DD-r²SCAN predicts that Hf-site Be (BeHf) in monoclinic hafnia (total magnetic moment 0 μB for q = 0 and 1 μB for q = -1, metastable configuration at q = 0) (remark: it has rearranged away from the named sites; the same atoms are lower as another defect; a lower electronic state was found; one charge is never the lowest (negative U); from an extrapolated curve; such values missed their lab check) has a ΔE_rel at q = -1, initial geometry q = 0 of 4.51 eV and a mean number of phonons emitted (Huang–Rhys factor) on relaxing in charge state -1 from the charge 0 geometry of 140.